Computed values

La3YPo4 (Pm-3m)
functional: r²SCAN
V/N: 36 Å3/atom

SrCaNF (No. 160)
functional: GGA-PBEsol
V/N: 17 Å3/atom

BaMg2P2O8 (No. 147)
functional: r²SCAN
V/N: 15 Å3/atom

Pt2Ni3 (No. 139)
functional: GGA-PBEsol
V/N: 12 Å3/atom